Simulation summary

evGW0@PBEsol run on BrN₃Pb (P2₁/m) finished: optical absorption threshold at 10 per micron = 4.229 eV, reflectivity at 589 nm = 16.78 %, real refractive index (589 nm) = 2.388, extinction coefficient k at 589 nm = 0.000, real refractive index (193 nm) = 2.142, extinction coefficient k at 193 nm = 1.961
r2SCAN+D3(BJ) run on sodium hydroselenide (P4/nmm) finished: optical absorption threshold at 10 per micron = 4.905 eV, reflectivity at 589 nm = 10.24 %, real refractive index (589 nm) = 1.941, extinction coefficient k at 589 nm = 0.000, real refractive index (193 nm) = 3.064, extinction coefficient k at 193 nm = 1.134
HSEsol run on AgGa₂PSe₂ (I4̄m2) finished: optical absorption threshold at 10 per micron = 2.754 eV, reflectivity at 589 nm = 26.10 %, real refractive index (589 nm) = 3.070, extinction coefficient k at 589 nm = 0.228, real refractive index (193 nm) = 2.408, extinction coefficient k at 193 nm = 2.080
PBEsol run on Be₃Pb₃S₂Se₄ (Cm), under uniaxial strain of -1.5% in the [010] direction finished: optical absorption threshold at 10 per micron = 1.738 eV, reflectivity at 589 nm = 33.50 %, real refractive index (589 nm) = 3.629, extinction coefficient k at 589 nm = 0.634, real refractive index (193 nm) = 1.673, extinction coefficient k at 193 nm = 2.076
r²SCAN run on MgZnBiSbN4 (Pc), +2% biaxial strain in the (001) plane finished: optical absorption threshold at 10 per micron = 1.947 eV, reflectivity at 589 nm = 39.94 %, real refractive index (589 nm) = 3.900, extinction coefficient k at 589 nm = 1.401, real refractive index (193 nm) = 2.074, extinction coefficient k at 193 nm = 1.466
PBEsol run on InN₅Sc₃Y (Imm2) finished: optical absorption threshold at 10 per micron = 1.741 eV, reflectivity at 589 nm = 35.43 %, real refractive index (589 nm) = 3.720, extinction coefficient k at 589 nm = 0.877, real refractive index (193 nm) = 2.505, extinction coefficient k at 193 nm = 1.966
evGW@r2SCAN run on HfS₄Se₆Sn₄ (P3m1), (0001) biaxial strain, ε = -1% finished: optical absorption threshold at 10 per micron = 2.700 eV, reflectivity at 589 nm = 27.30 %, real refractive index (589 nm) = 3.187, extinction coefficient k at 589 nm = 0.056, real refractive index (193 nm) = 2.785, extinction coefficient k at 193 nm = 2.242
GW (G0W0@r2SCAN) run on AsIn₃S₃ (Cm) finished: optical absorption threshold at 10 per micron = 3.091 eV, reflectivity at 589 nm = 21.29 %, real refractive index (589 nm) = 2.710, extinction coefficient k at 589 nm = 0.090, real refractive index (193 nm) = 2.419, extinction coefficient k at 193 nm = 2.006
mTASK run on LiNaRaSe₄Sn (I4̄), (001) biaxial strain, ε = -2.4% finished: optical absorption threshold at 10 per micron = 3.827 eV, reflectivity at 589 nm = 12.59 %, real refractive index (589 nm) = 2.100, extinction coefficient k at 589 nm = 0.000, real refractive index (193 nm) = 2.541, extinction coefficient k at 193 nm = 0.957
LAK run on As4PbS8 (F-43m), at 4.5 GPa finished: optical absorption threshold at 10 per micron = 1.283 eV, reflectivity at 589 nm = 33.41 %, real refractive index (589 nm) = 3.706, extinction coefficient k at 589 nm = 0.339, real refractive index (193 nm) = 1.428, extinction coefficient k at 193 nm = 2.269
PBEsol run on H₄LiLu (I4₁/a) finished: optical absorption threshold at 10 per micron = 2.853 eV, reflectivity at 589 nm = 18.35 %, real refractive index (589 nm) = 2.499, extinction coefficient k at 589 nm = 0.000, real refractive index (193 nm) = 2.079, extinction coefficient k at 193 nm = 1.292
PBEsol run on YLuCd2P2O2 (P2/m), on the lattice of YLuZn2P2O2 finished: optical absorption threshold at 10 per micron = 2.617 eV, reflectivity at 589 nm = 32.55 %, real refractive index (589 nm) = 3.654, extinction coefficient k at 589 nm = 0.100, real refractive index (193 nm) = 1.452, extinction coefficient k at 193 nm = 2.248
r²SCAN run on Ag₂HfO₆Se (R3), keeping the Ag₂HfTeO₆ lattice finished: optical absorption threshold at 10 per micron = 2.191 eV, reflectivity at 589 nm = 17.94 %, real refractive index (589 nm) = 2.386, extinction coefficient k at 589 nm = 0.407, real refractive index (193 nm) = 2.094, extinction coefficient k at 193 nm = 0.693
HSE06+D3 run on AuClS₂ (C222₁), under uniaxial strain of -0.5% in the [100] direction finished: optical absorption threshold at 10 per micron = 1.992 eV, reflectivity at 589 nm = 36.86 %, real refractive index (589 nm) = 3.895, extinction coefficient k at 589 nm = 0.845, real refractive index (193 nm) = 2.091, extinction coefficient k at 193 nm = 0.853
HSE06 run on MgPbSnTe₃ (C2) finished: optical absorption threshold at 10 per micron = 1.552 eV, reflectivity at 589 nm = 51.58 %, real refractive index (589 nm) = 5.356, extinction coefficient k at 589 nm = 1.962, real refractive index (193 nm) = 1.445, extinction coefficient k at 193 nm = 1.960
revM06 run on anatase TiO2 (I41/amd), -1% uniaxial strain along [100] finished: optical absorption threshold at 10 per micron = 6.214 eV, reflectivity at 589 nm = 12.76 %, real refractive index (589 nm) = 2.111, extinction coefficient k at 589 nm = 0.000, real refractive index (193 nm) = 2.944, extinction coefficient k at 193 nm = 0.280 [experimental value: unstrained TiO2 (anatase, I41/amd): refractive index 2.55 (in air)]
r²SCAN run on NaCdF3 (R3c), +2% uniaxial strain along [11-20] finished: optical absorption threshold at 10 per micron = 5.588 eV, reflectivity at 589 nm = 3.437 %, real refractive index (589 nm) = 1.455, extinction coefficient k at 589 nm = 0.000, real refractive index (193 nm) = 1.613, extinction coefficient k at 193 nm = 0.264
HSE06 run on chalcopyrite MgSiP2 (I-42d), +1% uniaxial strain along [100] finished: optical absorption threshold at 10 per micron = 3.538 eV, reflectivity at 589 nm = 23.94 %, real refractive index (589 nm) = 2.916, extinction coefficient k at 589 nm = 0.000, real refractive index (193 nm) = 2.255, extinction coefficient k at 193 nm = 2.631
GW (G0W0@HSE06) run on BaPbAl4Se4Te4 (C222) finished: optical absorption threshold at 10 per micron = 3.388 eV, reflectivity at 589 nm = 21.51 %, real refractive index (589 nm) = 2.730, extinction coefficient k at 589 nm = 0.000, real refractive index (193 nm) = 2.168, extinction coefficient k at 193 nm = 2.038
HSE06+D3(BJ) run on BBN (I4/mmm) finished: optical absorption threshold at 10 per micron = 4.387 eV, reflectivity at 589 nm = 16.99 %, real refractive index (589 nm) = 2.402, extinction coefficient k at 589 nm = 0.000, real refractive index (193 nm) = 2.679, extinction coefficient k at 193 nm = 1.857
r²SCAN run on Li3N (P6/mmm) finished: optical absorption threshold at 10 per micron = 2.265 eV, reflectivity at 589 nm = 23.59 %, real refractive index (589 nm) = 2.872, extinction coefficient k at 589 nm = 0.202, real refractive index (193 nm) = 1.340, extinction coefficient k at 193 nm = 0.476 [experimental value: refractive index 2.12 (at 589 nm, only one index listed)]
PBEsol run on AlGaIn₂N₄ (Amm2), under uniaxial strain of -1% in the [100] direction finished: optical absorption threshold at 10 per micron = 2.485 eV, reflectivity at 589 nm = 21.38 %, real refractive index (589 nm) = 2.661, extinction coefficient k at 589 nm = 0.369, real refractive index (193 nm) = 2.319, extinction coefficient k at 193 nm = 1.558
DD-r2SCANH run on HfMgO₆Y₂ (R3) finished: optical absorption threshold at 10 per micron = 7.777 eV, reflectivity at 589 nm = 9.848 %, real refractive index (589 nm) = 1.915, extinction coefficient k at 589 nm = 0.000, real refractive index (193 nm) = 2.214, extinction coefficient k at 193 nm = 0.000
MN12-SX run on Pb₆S₂SeTe₃ (C2/m), (001) biaxial strain, ε = +1.5% finished: optical absorption threshold at 10 per micron = 2.018 eV, reflectivity at 589 nm = 49.44 %, extinction coefficient k at 589 nm = 0.705, real refractive index (193 nm) = 0.815, extinction coefficient k at 193 nm = 1.604
r²SCAN run on MgIn2Se4 (I422), at 4 GPa finished: optical absorption threshold at 10 per micron = 2.523 eV, reflectivity at 589 nm = 28.91 %, extinction coefficient k at 589 nm = 0.173, real refractive index (193 nm) = 1.994, extinction coefficient k at 193 nm = 2.163
r2SCAN-L run on S₆SrW₂ (C2/m) finished: optical absorption threshold at 10 per micron = 1.125 eV, reflectivity at 589 nm = 31.94 %, real refractive index (589 nm) = 3.032, extinction coefficient k at 589 nm = 1.250, real refractive index (193 nm) = 1.727, extinction coefficient k at 193 nm = 1.625
r2SCAN+D3(BJ) run on InSbSeTe2 (R3m) finished: optical absorption threshold at 10 per micron = 1.355 eV, reflectivity at 589 nm = 47.02 %, real refractive index (589 nm) = 4.207, extinction coefficient k at 589 nm = 2.156, real refractive index (193 nm) = 1.237, extinction coefficient k at 193 nm = 1.497
r2SCANh run on MgCs2SiTeSe3 (Cm) finished: optical absorption threshold at 10 per micron = 4.057 eV, reflectivity at 589 nm = 16.08 %, real refractive index (589 nm) = 2.339, extinction coefficient k at 589 nm = 0.000, real refractive index (193 nm) = 2.548, extinction coefficient k at 193 nm = 1.722
PBEsol run on Cu₃La₃Sb₄ (I4̄3d), (110) biaxial strain, ε = +0.75% finished: optical absorption threshold at 10 per micron = 1.103 eV, reflectivity at 589 nm = 54.53 %, real refractive index (589 nm) = 4.446, extinction coefficient k at 589 nm = 3.075, real refractive index (193 nm) = 1.234, extinction coefficient k at 193 nm = 2.238
rev-vdW-DF2 run on O₃PdTe (P2₁/m), +2% biaxial strain in (001), no Poisson relaxation finished: optical absorption threshold at 10 per micron = 1.735 eV, reflectivity at 589 nm = 27.85 %, real refractive index (589 nm) = 2.947, extinction coefficient k at 589 nm = 0.872, real refractive index (193 nm) = 1.663, extinction coefficient k at 193 nm = 1.434
HSE06 run on B4BiAsSb2 (Amm2), +1.6% biaxial strain in the (001) plane finished: optical absorption threshold at 10 per micron = 3.128 eV, reflectivity at 589 nm = 30.04 %, real refractive index (589 nm) = 3.425, extinction coefficient k at 589 nm = 0.036, real refractive index (193 nm) = 2.331, extinction coefficient k at 193 nm = 3.143
TASK run on lutetium sesquioxide (Cmcm) finished: optical absorption threshold at 10 per micron = 5.310 eV, reflectivity at 589 nm = 10.73 %, real refractive index (589 nm) = 1.974, extinction coefficient k at 589 nm = 0.000, real refractive index (193 nm) = 2.354, extinction coefficient k at 193 nm = 0.244 [experimental value: Lu2O3 (Ia-3): refractive index 1.9]